First-principles data

dissociation of adsorbed AlI3 into adsorbed AlI2 and I on Mo(321) by optB88-vdW//rev-vdW-DF2 (remark: the same calculation in rev-vdW-DF2 missed its lab check; it probably has a faster way to split; no saddle, as the path falls straight to the products; a reactant or product has no intact minimum; further bonds break past the saddle) -> top of the proposed energy profile, with the gas-phase reactant as the zero of energy -4.90 eV